We ran HSE06 on r2SCAN geometries on a Ga atom (bonded to 5 O; to 6 O without the defect; 2.93 Å from the defect) at interstitial H (charge +1; as a hydroxyl; nearest metals In at 2.4 Å, In at 2.6 Å, Ga at 2.9 Å, In at 3.0 Å and Ga at 3.1 Å) in InGaZnO₄ (amorphous) (remark: such values missed their lab check; a learned potential made the glass) and found that its quadrupole interaction constant C_Q of the ⁷¹Ga nucleus is -15.8 MHz.